Calculations on the (11-20) facet of WP (tungsten phosphide) (P-6m2) (slab thickness = 4.8 Å) with revPBE yield an electronic density of states near the Fermi level (within about 0.2 eV) of 0.265 states/eV per atom.

Calculations on a (001) slab of MoGe2 (molybdenum germanide) (thickness: approx. 12 Å) with DFT (PBE) yield an electronic density of states near the Fermi level (within about 0.2 eV) of 0.650 states/eV per atom.

With DFT (PBE), we obtain for TaNbN (tantalum niobium nitride) (P4/nmm) an electronic density of states near the Fermi level (within about 0.2 eV) of 0.574 states/eV per atom, a G_VRH of 108.0 GPa, a modulus of elasticity (Hill average) of 284.0 GPa, an elastic stiffness constant C11 of 427.1 GPa, an elastic stiffness constant C12 of 168.9 GPa and an elastic stiffness constant C13 of 182.5 GPa.

Calculations on the (100) facet of rutile VO2 (P4_2/mnm) (slab thickness = 11.3 Å) with DFT (PBE) yield an electronic density of states near the Fermi level (within about 0.2 eV) of 0.428 states/eV per atom, a spin polarization ratio near the Fermi energy of 98.14 % and a largest atomic spin magnetic moment of 1.263 μ_B.

Calculations on RhCo intermetallic (R-3m) with DFT (PBEsol) yield an electronic density of states near the Fermi level (within about 0.2 eV) of 1.521 states/eV per atom, a mean Fermi speed of 3.618 10⁵ m/s, a spin polarization ratio near the Fermi energy of -15.92 % and a largest atomic spin magnetic moment of 1.713 μ_B.

With DFT (PBE), we obtain for MgAl intermetallic (R-3m) an electronic density of states near the Fermi level (within about 0.2 eV) of 0.416 states/eV per atom and a mean Fermi speed of 12.02 10⁵ m/s.

With DFT (LDA), we obtain for the (010) facet of TiSi (titanium silicide) (Cmmm) (slab thickness = 6.2 Å) an electronic density of states near the Fermi level (within about 0.2 eV) of 0.753 states/eV per atom.

Calculations on the (001) surface of fcc La (Fm-3m) (20.6 Å film) with DFT (r2SCAN) yield an electronic density of states near the Fermi level (within about 0.2 eV) of 1.664 states/eV per atom.